Simulation summary

a-InGaZnO₄, O atom (bonded to 1 In, 2 Ga and 1 Zn; 4.00 Å from the defect) at interstitial H (charge +1; as a hydroxyl; nearest metals Zn at 2.4 Å, Zn at 2.5 Å, Zn at 2.5 Å, In at 2.7 Å and Ga at 2.9 Å) by DFT-r2SCAN (remark: such values missed their lab check; a learned potential made the glass) => ¹⁷O NMR quadrupolar coupling parameter C_Q 3.28 MHz, electric field gradient asymmetry parameter 0.39